{"formula": "reaction of the HF2⁻ anion with Si(OH)3–OSiH3 (model compound for SiO2) that cleaves the Si–O linkage in water", "case": "microsolvated by 3 extra waters, 1 mol/L etchant, associative route", "xc": "ωB97M-V/SMD//B3LYP-D4", "remark": "this method missed its lab check", "largest free energy barrier at 25 °C measured from the reactants or any preceding minimum [kJ mol⁻¹]": 44.5, "log10 of the reaction rate per bond in 1/s from the Eyring equation at 25 °C with 1 M etchant": 5.0, "common logarithm of the per-bond second-order rate constant k_2 in L mol⁻¹ s⁻¹ (Eyring theory, 25 °C, infinite dilution)": 5.0}
{"formula": "Si–H bond-breaking reaction of the model silicon cluster Si(SiH3)3-H with water in the aqueous phase", "case": "neat H₂O, associative path, 3 added explicit H₂O", "xc": "DLPNO-CCSD(T)/CBS//B3LYP-D4 plus ωB97M-V/SMD solvation", "remark": "this method missed its lab check", "largest free energy barrier at 25 °C measured from the reactants or any preceding minimum [kJ mol⁻¹]": 160.9, "log10 k (Eyring, per bond, k in s⁻¹, 25 °C, pure water)": -15.4}
{"formula": "the aqueous cleavage of the Ge-Si bond of Ge(OSiH3)(SiH3)2-SiH3 (a cluster model of SiGe under its native oxide) by HF2⁻", "case": "3 further explicit waters, etchant at 1 mol/L, associative path", "xc": "PBE0-D3(BJ)/SMD//B3LYP-D4", "remark": "this method missed its lab check; ωB97M-V's barriers for Ge and SiGe are far above those from measured etch rates", "largest free energy barrier at 25 °C measured from the reactants or any preceding minimum [kJ mol⁻¹]": 154.8, "log10 of the reaction rate per bond in 1/s from the Eyring equation at 25 °C with 1 M etchant": -14.3}
{"formula": "the aqueous oxidation of the Si-H bond of SiH(SiH3)2-H (a cluster model of silicon) by ClO⁻", "case": "3 further explicit waters, etchant at 1 mol/L, an alternative to the lowest path found, one-step oxidation", "xc": "LC-ωPBE-D3(BJ)/SMD//B3LYP-D4", "remark": "this method missed its lab check", "largest free energy barrier at 25 °C measured from the reactants or any preceding minimum [kJ mol⁻¹]": 128.3}
{"formula": "cleavage of the Si–O bond in Si(CH3)(OH)2-OSiH3, a molecular model of low-k organosilicate glass, by the HF2⁻ ion in water", "case": "microsolvated by 3 extra waters, 1 mol/L etchant, associative route", "xc": "LC-ωPBE-D3(BJ)/SMD//B3LYP-D4", "remark": "this method missed its lab check", "largest free energy barrier at 25 °C measured from the reactants or any preceding minimum [kJ mol⁻¹]": 65.1, "log10 of the reaction rate per bond in 1/s from the Eyring equation at 25 °C with 1 M etchant": 1.4}
{"formula": "Ge–Si bond oxidation in Ge(GeH3)2(OH)-SiH3 (SiGe model cluster) by aqueous HO2⁻", "case": "stepwise oxidation mechanism, 3 additional explicit waters, etchant concentration 1 mol/L", "xc": "r2SCAN-D4/SMD//B3LYP-D4", "remark": "this method missed its lab check; a lower path may exist; ωB97M-V's barriers for Ge and SiGe are far above those from measured etch rates", "largest free energy barrier at 25 °C measured from the reactants or any preceding minimum [kJ mol⁻¹]": 23.3, "log10 of the reaction rate per bond in 1/s from the Eyring equation at 25 °C with 1 M etchant": 8.7}
{"formula": "aqueous cleavage of the Si-H bond of Si(SiH3)3-H (a cluster model of silicon) by HF with HCl", "case": "microsolvated by 3 additional H2O, c(preassociated etchant) = 1 mol/L, direct path without an adduct", "xc": "r2SCAN-D4/SMD//B3LYP-D4", "remark": "this method missed its lab check", "largest free energy barrier at 25 °C measured from the reactants or any preceding minimum [kJ mol⁻¹]": 101.4, "log10 of the pseudo-first-order Eyring rate constant per bond in s⁻¹ at 25 °C and 1 mol/L preassociated etchant": -5.0}
{"formula": "the aqueous cleavage of the Ge-O bond of Ge(OH)3-OSiH3 (a cluster model of SiGe's oxide) by HBr", "case": "3 further explicit waters, etchant at 1 mol/L, its parts already together, associative path", "xc": "r2SCAN-D4/SMD//B3LYP-D4", "remark": "this method missed its lab check", "largest free energy barrier at 25 °C measured from the reactants or any preceding minimum [kJ mol⁻¹]": 45.8, "log10 of the pseudo-first-order Eyring rate constant per bond in s⁻¹ at 25 °C and 1 mol/L preassociated etchant": 4.8}
{"formula": "aqueous cleavage of the Si-Cl bond of Si(SiH3)3-Cl (a cluster model of silicon after a halogen's etch) by HO2⁻ (keeping its O-O bond)", "case": "microsolvated by 3 extra waters, 1 mol/L etchant, associative route", "xc": "ωB97M-V/C-PCM//B3LYP-D4", "remark": "this method missed its lab check; rough, as its top isn't a saddle", "largest free energy barrier at 25 °C measured from the reactants or any preceding minimum [kJ mol⁻¹]": 33.8, "log10 of the reaction rate per bond in 1/s from the Eyring equation at 25 °C with 1 M etchant": 6.9}
{"formula": "wet-etch step in which aqueous HF2⁻ breaks the Si-O bond of the SiGe oxide model Si(OH)3-OGe(OH)3", "case": "microsolvated by 3 extra waters, 1 mol/L etchant, associative route", "xc": "ωB97M-V/C-PCM//B3LYP-D4", "remark": "this method missed its lab check", "largest free energy barrier at 25 °C measured from the reactants or any preceding minimum [kJ mol⁻¹]": 42.3, "log10 of the reaction rate per bond in 1/s from the Eyring equation at 25 °C with 1 M etchant": 5.4}
{"formula": "aqueous cleavage of the Si-O bond of Si(OH)3-OH by HF2⁻ with NH4⁺", "case": "3 additional explicit water molecules, 1 M preassociated etchant, associative pathway", "xc": "LC-ωPBE-D3(BJ)/SMD//B3LYP-D4", "remark": "this method missed its lab check", "largest free energy barrier at 25 °C measured from the reactants or any preceding minimum [kJ mol⁻¹]": 50.5, "log10 of the pseudo-first-order Eyring rate constant per bond in s⁻¹ at 25 °C and 1 mol/L preassociated etchant": 3.9}
{"formula": "the aqueous cleavage of the Si-O bond of Si(OCH3)2(CH2CH2CH3)-OCH3 by OH⁻", "case": "3 further explicit waters, etchant at 1 mol/L, associative path", "xc": "PBE0-D3(BJ)/SMD//B3LYP-D4", "remark": "this method missed its lab check", "largest free energy barrier at 25 °C measured from the reactants or any preceding minimum [kJ mol⁻¹]": 86.7, "log10 of the reaction rate per bond in 1/s from the Eyring equation at 25 °C with 1 M etchant": -2.4}